First-principles data

At the r²SCAN+rVV10 with HSE06 band edges level, Ru replacing Ge in alpha-GeTe (No. 160) (remark: spin-orbit coupling matters here, and is left out; less sure for a partly filled d or f shell; a charge may not be stable; this method missed its lab check) shows a transition level above valence band (-3/-4) of 0.59 eV and a transition level below conduction band (-3/-4) of 0.13 eV. At the PBEsol + Boltzmann transport with a constant relaxation time level, CaCdGe (P-62m) (r2SCAN structure) (remark: the same calculation in r2SCAN missed its lab check on Hall coefficients for a constant mean free path; a component's sign depends on the scattering that is assumed) shows an ordinary weak-field Hall coefficient at 295 K (negative if electron-like) (field along a) of -30.1 ×10⁻¹⁰ m³/C, an ordinary weak-field Hall coefficient at 295 K (negative if electron-like) (field along c) of -0.680 ×10⁻¹⁰ m³/C and an ordinary weak-field Hall coefficient at 295 K (negative if electron-like) (averaged over directions) of -20.3 ×10⁻¹⁰ m³/C. At the transition-state theory on HSE06-D3(BJ)//r²SCAN+rVV10 level, the reaction SiH2Cl* → SiH2* + Cl* (decomposition of an adsorbed fragment; the group's Cl moves to a surface Si atom that is three or more bonds from its site, and its Si atom bonds to a surface Si atom that is two bonds from its site) at the two atoms of one dimer (Si-SiH2Cl and Si-Cl) on otherwise clean Si(001)-2×1 with one P atom in the nearest top site of the same kind that isn't bonded to the site (2.36 nm² cell) (remark: r2SCAN+rVV10 missed its lab check on barriers; a state with two lone dangling bonds may have a lower, spin-polarized form) shows a log10 of the rate constant of crossing the barrier in s⁻¹ (from the start of the path, 400 °C) of 7.6, a log10 of the rate constant of crossing the barrier in s⁻¹ (from the start of the path, 600 °C) of 8.6, a log10 of the rate constant of crossing the barrier in s⁻¹ (from the start of the path, 800 °C) of 9.2 and a log10 of the rate constant of crossing the barrier in s⁻¹ (from the start of the path, 1000 °C) of 9.6. According to harmonic transition-state theory on r²SCAN+rVV10//rev-vdW-DF2, *Ti(CH₃)Cl₃ + *SiH₃ → *Ti(CH₃)Cl₂ + *SiH₃Cl on Si-terminated C54-type TiSi₂(111) (remark: the same calculation in rev-vdW-DF2 missed its lab check on barriers; a pose that displaces a surface atom is lower; a pose with a barely broken bond is lower) has a log10 of the backward rate constant in s⁻¹ (300 °C, per site at unit coverages) of 8.4. According to r²SCAN-D4/SMD//B3LYP-D4 with no outer waters, the aqueous conversion of [Ni(C2H3O2)2(H2O)3] (distorted octahedral, triplet, ligand bound by 3 carboxyl O) to [Ni(C2H3O2)2(H2O)4] (octahedral, triplet, ligand bound by 2 carboxyl O) (balanced by liquid water; ligand, in any protonation state: acetate) (remark: not checked against measurements) has a standard Gibbs energy change at 25 °C of -0.7 kJ/mol. At the PBE0-D3(BJ)//ωB97X-D3(BJ) level, the gas-phase ligand exchange Nb((CH3)3CN)(N(CH3)2)3 + BH3 → NbH((CH3)3CN)(N(CH3)2)2 + BH2N(CH3)2 (remark: not checked against measurements) shows a reaction enthalpy at 298 K of -82.7 kJ/mol. According to RPBE//r²SCAN+rVV10, the reaction SiH4(g) + Cl* → H* + SiH3Cl(g) (exchange with a surface group; the two bonds swap partners) at a surface Si atom on fully strained Si₀.₇₅Ge₀.₂₅(001)-(2×1) on the Si lattice, Cl-covered, in-plane strain −1.0% (2.36 nm² cell) (remark: not checked against measurements; includes a rearrangement after desorption; one random arrangement of the alloy) has an overall barrier (largest rise from any state to a later one, desorption included) of 2.09 eV. At the ωB97M-V//ωB97X-D3(BJ) level, the gas-phase dissociation MoCl3(OEt) → MoCl3 + OEt (remark: not checked against measurements; a structure keeps a stray imaginary mode) shows a bond dissociation energy at 0 K of 3.19 eV. According to r²SCAN+rVV10//rev-vdW-DF2, the reaction MoCp(CO)(NO)* → MoCp(NO)* + CO* on Mo(321) (remark: the same calculation in rev-vdW-DF2 missed its lab check; the barrier may be far too high, as the path may not begin at the reactant's lowest pose; only an estimate, as no saddle converged) has an activation barrier from the adsorbed reactant of 0.56 eV. According to rev-vdW-DF2 on r²SCAN+rVV10 geometries, one CO2 molecule in organosilicate glass (SiCOH) with 25% of its bridges as Si-CH₂-Si (Si₃₂C₁₆O₄₈H₃₂ model) (at one cell's bottleneck, in a ring of 9 Si, 1 C and 8 O atoms, centred 2.24 Å from the nearest atom of the undisturbed glass, closest contact O to H 2.08 Å) (remark: not checked against measurements; the glass is a bond-switching model; a lower path may be missing) has a barrier to permeation (highest point of the easiest path through the glass, relative to the free gas) of 1.05 eV and a barrier to diffusion (highest point of the easiest path through the glass, relative to the lowest site) of 1.44 eV. According to transition-state theory on HSE06-D3(BJ)//r²SCAN+rVV10, WCl5 adsorbed on a full inhibitor layer of (dimethylamino)trimethylsilane (bound by SiMe3(NMe2) + H* → SiC3H9* + C2H7N; 2.8 per nm²) on amorphous SiO2 with 4.1 OH per nm² (1.45 nm² cell, gas at 10 Pa) (remark: not checked against measurements; one patch of a glass that a learned potential made; the slab has a lower form; with estimated vibrations) has a log10 of the equilibrium fractional coverage by the intact molecule, ignoring reactions (400 °C) of -8.4. According to scalar-relativistic r²SCAN, an isolated pair of neutral Be and Nb atoms (lowest electronic state found) has an energy of the next electron configuration found above the lowest (0.1 Å apart) of 0.88 eV, an energy of the next electron configuration found above the lowest (0.125 Å apart) of 0.98 eV, an energy of the next electron configuration found above the lowest (0.15 Å apart) of 0.94 eV, an energy of the next electron configuration found above the lowest (0.2 Å apart) of 0.88 eV, an energy of the next electron configuration found above the lowest (0.35 Å apart) of 0.87 eV and an energy of the next electron configuration found above the lowest (0.4 Å apart) of 0.19 eV. At the ωB97X-D3(BJ) level, gaseous Bi(NH2)⁻ (doublet, anion of: amidobismuth) shows a harmonic wavenumber (mode 1 of 6 in ascending order) of 457 cm-1, a harmonic wavenumber (mode 2 of 6 in ascending order) of 584 cm-1, a harmonic wavenumber (mode 3 of 6 in ascending order) of 775 cm-1, a harmonic wavenumber (mode 4 of 6 in ascending order) of 1550 cm-1, a harmonic wavenumber (mode 5 of 6 in ascending order) of 3522 cm-1 and a harmonic wavenumber (mode 6 of 6 in ascending order) of 3615 cm-1. At the DD-PBE0 on HSE06 geometries level, As on Si's site next to a vacancy of Si in 4H-SiC (P63mc) (4H polytype, charge -2, spin 1/2, on the quasi-cubic site of Si and the quasi-cubic site of Si, about C1 symmetry) shows a net spin on all the As atoms of 0.00 electrons, a net spin on all the C atoms of 0.95 electrons and a net spin on all the Si atoms of 0.05 electrons. According to B2GP-PLYP-D3(BJ)//ωB97X-D3(BJ), the gas-phase dissociative electron attachment e⁻ + SiEtF3 → SiF3 + C2H5⁻ (remark: not checked against measurements) has a thermochemical threshold energy at 0 K of 4.43 eV. According to a collision-limit estimate on r²SCAN-D4//PBE0-D3(BJ), the gas-phase reaction SiHMe(OEt)2 → SiMe(OEt)2 + H (remark: not checked against measurements) has a log10 of an upper bound on the high-pressure rate constant in s⁻¹ (200 °C) of -24.9, a log10 of an upper bound on the high-pressure rate constant in s⁻¹ (300 °C) of -17.6 and a log10 of an upper bound on the high-pressure rate constant in s⁻¹ (400 °C) of -12.5.